Simulation summary

formula, space group, method, remark, E_form [eV/atom], expt.
ZrPtGe, F-43m, DFT (LDA), doubtful: it includes the strain energy of another functional's geometry, -1.02, -
CdPbSeTe, #156, DFT-PBEsol, -, -0.31, -
CdCl2, P-3m1, PBEsol+D3(BJ), doubtful: it includes the strain energy of another functional's geometry, -1.18, "CdCl2 (trigonal, R-3m): formation enthalpy -392 kJ/mol"
LaAgLi, P-6m2, DFT (r2SCAN), doubtful: it includes the strain energy of another functional's geometry, -0.13, -
CdSbSnBr, #59, DFT-PBEsol, -, -0.26, -
ordered Si0.5Sn0.5, #119, DFT (LDA), -, 0.28, -
NiTi, #139, PET-OMat-S (machine-learned potential), -, -0.37, "NiTi (CsCl type, Pm-3m): formation enthalpy -15.9 kcal/mol, or -0.345 eV/atom (298 K)"
Ga3Al2Sb4As, #160, r2SCAN+SOC, doubtful: it includes the strain energy of another functional's geometry, -0.27, -
CdSnO2, #129, rev-vdW-DF2, -, -1.14, -
W3TaGe2Si6, #12, DFT-PBEsol, doubtful: it includes the strain energy of another functional's geometry, -0.34, -
TaWO4, Cmmm, DFT (r2SCAN), -, -2.37, -
CoCuIn2, P4/mmm, DFT (LDA), not the ground state, 0.09, -